Formula; Case; Method; Remark; Result
loss of one H atom from adsorbed CCHCHCHCC to the Mo(321) surface, leaving CCCHCHCC* and H*; -; harmonic transition-state theory on rev-vdW-DF2; this method missed its lab check on barriers; "log₁₀ of the forward rate constant k_f (s⁻¹) at 200 °C 4.9; log₁₀ of the forward rate constant k_f (s⁻¹) at 300 °C 6.4; log₁₀ of the forward rate constant k_f (s⁻¹) at 400 °C 7.4; log10 of the reverse rate coefficient in s⁻¹ per surface site at 300 °C, for unit coverages of the reacting species 3.7"
CHOH* dissociation into CH* and OH* on Ir(111); -; harmonic transition-state theory on RPBE//rev-vdW-DF2; -; "log₁₀ of the forward rate constant k_f (s⁻¹) at 200 °C 4.5; log₁₀ of the forward rate constant k_f (s⁻¹) at 300 °C 5.9; log₁₀ of the forward rate constant k_f (s⁻¹) at 400 °C 6.8; log10 of the reverse rate coefficient in s⁻¹ per surface site at 300 °C, for unit coverages of the reacting species 5.7"
N2H4(a) → 2 NH2(a) over Rh(111); -; harmonic transition-state theory on RPBE//rev-vdW-DF2; -; "log₁₀ of the forward rate constant k_f (s⁻¹) at 200 °C 10.4; log₁₀ of the forward rate constant k_f (s⁻¹) at 300 °C 10.9; log₁₀ of the forward rate constant k_f (s⁻¹) at 400 °C 11.2; log10 of the reverse rate coefficient in s⁻¹ per surface site at 300 °C, for unit coverages of the reacting species -0.5; log10 of the reactive sticking probability at 300 °C -1.4"
conversion of the ring species cyclo[C(CCH3)CHCHCHCH]* to cyclo[C(CCH3)CCHCHCH]* with release of H* onto Al/Ni-terminated NiAl(110); -; harmonic transition-state theory on r²SCAN+rVV10//rev-vdW-DF2; the same calculation in rev-vdW-DF2 missed its lab check on barriers; "log₁₀ of the forward rate constant k_f (s⁻¹) at 200 °C 8.5; log₁₀ of the forward rate constant k_f (s⁻¹) at 300 °C 9.3; log₁₀ of the forward rate constant k_f (s⁻¹) at 400 °C 9.9; log10 of the reverse rate coefficient in s⁻¹ per surface site at 300 °C, for unit coverages of the reacting species 7.5"
SiF(CH3)2* dissociation into SiFCH3* and CH3* on W(110); -; harmonic transition-state theory on r²SCAN+rVV10//rev-vdW-DF2; the same calculation in rev-vdW-DF2 missed its lab check on barriers; "log₁₀ of the forward rate constant k_f (s⁻¹) at 200 °C 7.8; log₁₀ of the forward rate constant k_f (s⁻¹) at 300 °C 8.7; log₁₀ of the forward rate constant k_f (s⁻¹) at 400 °C 9.3; log10 of the reverse rate coefficient in s⁻¹ per surface site at 300 °C, for unit coverages of the reacting species 3.4"
SiH3(a) → SiH2(a) + H(a) on NiSi(111)-Ni/Si; -; harmonic transition-state theory on RPBE//rev-vdW-DF2; -; "log₁₀ of the forward rate constant k_f (s⁻¹) at 200 °C 7.4; log₁₀ of the forward rate constant k_f (s⁻¹) at 300 °C 8.2; log₁₀ of the forward rate constant k_f (s⁻¹) at 400 °C 8.8; log10 of the reverse rate coefficient in s⁻¹ per surface site at 300 °C, for unit coverages of the reacting species 5.5"
reaction Rh(acac)2* → Rh(acac)* + acac* on Si-terminated MnP-type RhSi(011) (axes b < a < c); acac: acetylacetonate; harmonic transition-state theory on r²SCAN+rVV10//rev-vdW-DF2; the same calculation in rev-vdW-DF2 missed its lab check on barriers; "log₁₀ of the forward rate constant k_f (s⁻¹) at 200 °C 6.3; log₁₀ of the forward rate constant k_f (s⁻¹) at 300 °C 7.4; log₁₀ of the forward rate constant k_f (s⁻¹) at 400 °C 8.2; log10 of the reverse rate coefficient in s⁻¹ per surface site at 300 °C, for unit coverages of the reacting species 3.0"
surface reaction cyclo[C(CHCH)CHCHCHCH](ads) → cyclo[C(CHC)CHCHCHCH](ads) + H(ads) on Ru(0001); -; harmonic transition-state theory on r²SCAN+rVV10//rev-vdW-DF2; the same calculation in rev-vdW-DF2 missed its lab check on barriers; "log₁₀ of the forward rate constant k_f (s⁻¹) at 200 °C 10.5; log₁₀ of the forward rate constant k_f (s⁻¹) at 300 °C 11.0; log₁₀ of the forward rate constant k_f (s⁻¹) at 400 °C 11.4; log10 of the reverse rate coefficient in s⁻¹ per surface site at 300 °C, for unit coverages of the reacting species 7.6"
cyclo[CH(SiCl2)CHCHCHCH]* -> cyclo[CH(SiCl)CHCHCHCH]* + Cl* on Si-terminated NiSi2(111); -; harmonic transition-state theory on optB88-vdW//rev-vdW-DF2; the same calculation in rev-vdW-DF2 missed its lab check on barriers; "log₁₀ of the forward rate constant k_f (s⁻¹) at 200 °C 2.7; log₁₀ of the forward rate constant k_f (s⁻¹) at 300 °C 4.4; log₁₀ of the forward rate constant k_f (s⁻¹) at 400 °C 5.7; log10 of the reverse rate coefficient in s⁻¹ per surface site at 300 °C, for unit coverages of the reacting species 5.5"
*CH3C(CH)CH → *CH3CCH + *CH on the Si-terminated (110) facet of Mo3Si; -; harmonic transition-state theory on r²SCAN+rVV10//rev-vdW-DF2; the same calculation in rev-vdW-DF2 missed its lab check on barriers; "log₁₀ of the forward rate constant k_f (s⁻¹) at 200 °C 0.5; log₁₀ of the forward rate constant k_f (s⁻¹) at 300 °C 2.5; log₁₀ of the forward rate constant k_f (s⁻¹) at 400 °C 4.0; log10 of the reverse rate coefficient in s⁻¹ per surface site at 300 °C, for unit coverages of the reacting species 9.1"
SiCl2CH3* → SiClCH3* + Cl* step on the Si-terminated PtSi(011) slab (axes b < a < c); -; harmonic transition-state theory on RPBE//rev-vdW-DF2; -; "log₁₀ of the forward rate constant k_f (s⁻¹) at 200 °C 5.0; log₁₀ of the forward rate constant k_f (s⁻¹) at 300 °C 6.3; log₁₀ of the forward rate constant k_f (s⁻¹) at 400 °C 7.3; log10 of the reverse rate coefficient in s⁻¹ per surface site at 300 °C, for unit coverages of the reacting species 5.8"
elementary step TaH* + H* → Ta* + H2* on TaSi2(10-12) with Si termination; -; harmonic transition-state theory on optB88-vdW//rev-vdW-DF2; "the same calculation in rev-vdW-DF2 missed its lab check on barriers; the surface itself rearranges"; "log10 of the forward reaction rate per site in s⁻¹ at unit coverages and 200 °C 0.2; log10 of the forward reaction rate per site in s⁻¹ at unit coverages and 300 °C 2.5; log10 of the forward reaction rate per site in s⁻¹ at unit coverages and 400 °C 4.0"